| Compound | Case | Theory | Remark | Electric quadrupole coupling constant C_Q of the O-17 nucleus [MHz] | EFG asymmetry parameter η |
|---|---|---|---|---|---|
| InGaZnO4 (amorphous, quench rate = 3 K/ps) | O atom (bonded to 2 In and 2 Zn; 3.80 Å from the defect) at an O vacancy (charge 0; the missing O was bonded to 3 In; nearest metals In at 1.7 Å, In at 2.1 Å, In at 2.4 Å, Ga at 2.9 Å and Ga at 3.5 Å) | r2SCAN meta-GGA | such values missed their lab check; a learned potential made the glass | -1.50 | 0.23 |